Computed values

Within HSE06 hybrid DFT, Nb on Hf's site in Er2HfS5 [Pnma] (remark: 4f levels left out) is found to have a (0/+1) thermodynamic transition level above the valence band edge of 1.14 eV, a (0/+1) thermodynamic transition level below the conduction band edge of 0.93 eV, a (-1/0) thermodynamic transition level above the valence band edge of 1.72 eV and a (-1/0) thermodynamic transition level below the conduction band edge of 0.35 eV.